Formula, Space group, System, Functional, Remark, Seebeck coefficient at 900 K (doping 1e+18 per cm³) [μV/K], Seebeck coefficient at 900 K (doping 1e+19 per cm³) [μV/K], Seebeck coefficient at 900 K (doping 1e+20 per cm³) [μV/K], Seebeck coefficient at 900 K (doping 1e+21 per cm³) [μV/K]
Sr2GeO4, P21/c, holes, r2SCAN + SOC, "The holes are so heavy that they may hop rather than move in bands, which the calculation assumes", 840, 641, 443, 244